DFT results

In experiments on YCo5 (P6/mmm), the saturation moment per atom is 1.37 μB (CaCu5 type, 1.4 K). We ran PBEsol on YCo5 in P6/mmm and found that its magnetic moment per atom is 1.14 μ_B/atom.
When Nb$_7$Sn in No. 139 is calculated with r2SCAN (remark: without LO-TO splitting), the highest Γ-point phonon frequency is 226 1/cm.
We ran PBEsol on Pd$_8$Te in No. 139 and found that its volume is 15.2 Å^3/atom.
When TaCo$_2$ in No. 227 (spins alternating (001) planes) is calculated with PBEsol, the DOS within ~0.2 eV of E$_F$ is 1.553 states/eV per atom, the max. atomic spin moment m$_s$ is 0.000 μ_B and the total energy with respect to the ferromagnetically initialised solution is 2.45 meV per Co atom.